Calculated properties

HSE06 run on Y3NiAl3Ge2 (yttrium nickel aluminum germanide) (No. 189) (remark: doubtful: it includes the strain energy of another functional's geometry) finished: formation energy from the elements = -0.84 eV/atom
PBEsol run on intermetallic Zr3Bi2 (No. 166) finished: formation energy from the elements = -0.32 eV/atom
LDA run on As3P (No. 2) (remark: doubtful: it includes the strain energy of another functional's geometry) finished: formation energy from the elements = 0.09 eV/atom
HSE06 run on ordered PbS0.8Te0.2 (No. 12) finished: formation energy from the elements = -0.53 eV/atom
r2SCAN run on Sc3GaAlN5 (scandium gallium aluminum nitride) (No. 107) finished: formation energy from the elements = -1.53 eV/atom
SG4 run on intermetallic Ba2Y2Zn3Ag5 (No. 1) (remark: doubtful: it relaxed to a cell whose proportions differ from the given one's by over 8%) finished: formation energy from the elements = -0.20 eV/atom
PBEsol run on InAl4N4As (R3m) finished: formation energy from the elements = -0.70 eV/atom
r2SCAN run on Ag2CuAsTe4 (No. 82) finished: formation energy from the elements = -0.03 eV/atom